Calculations on Pd2InGa (P4/mmm) with SevenNet-l3i5 (machine-learned potential) yield an elastic constant C44 of 20.75 GPa, a Poisson's ratio (Hill average) of 0.453, a longitudinal speed of sound in a polycrystal of 3.699 km/s, a transverse speed of sound in a polycrystal of 1.087 km/s and an elastic Debye temperature of 144.8 K.

Calculations on AgCuSc2Se4 (I-42m) with PET-MAD-S 1.6+D3(BJ) (machine-learned potential) yield a shear modulus (Hill average) of 8.65 GPa, a Young's modulus (Hill average) of 24.76 GPa, an elastic constant C11 of 69.02 GPa, an elastic constant C12 of 60.24 GPa, an elastic constant C13 of 53.74 GPa and an elastic constant C33 of 64.52 GPa.

With GGA-PBEsol, we obtain for CoCu2In2 (P3m1) (16 GPa) a net magnetic moment of 0.00 μB per atom.

Calculations on Au2Al3 (P-3m1) with PET-MAD-S 1.6 (machine-learned potential) yield an elastic constant C44 of 26.04 GPa, a Poisson's ratio (Hill average) of 0.363, a longitudinal speed of sound in a polycrystal of 3.891 km/s, a transverse speed of sound in a polycrystal of 1.805 km/s and an elastic Debye temperature of 232.5 K.